formula  symmetry  theory  lightness (L*)  CIE 1976 a* coordinate  CIELAB b*  C* (CIELAB color)
AgPd₆Sc  P4/mmm  DFT (r2SCAN)  79  -2  -9  9
Pt₇HfSi₂  I4/mmm  DFT (r2SCAN)  79  -2  -1  3